Simulation summary

HSE06 + SOC predicts that holes in Ca$_2$MgSb$_2$ (calcium magnesium antimonide) (Cmc2$_1$, No. 36) has a Seebeck coefficient at 300 K (doping 1e+18 per cm³) of 355 μV/K, a Seebeck coefficient at 300 K (doping 1e+19 per cm³) of 173 μV/K and a Seebeck coefficient at 300 K (doping 1e+20 per cm³) of 58 μV/K.